Calculated properties

crystal  space group  system  method  remark  result
delafossite CuInO2  R-3m  +0.75% biaxial strain in the (11-20) plane  PBEsol  -  strain energy per atom 1.276 meV per atom; average in-plane stress (σxx + σyy)/2 (tensile > 0) 1.993 GPa
In3GaTe2Se2  -  free-standing 2D crystal, in-plane uniaxial ε = -2%, ⊥ shortest lattice translation  PBE+D3  doubtful  E_vac − E_VBM 5.60 eV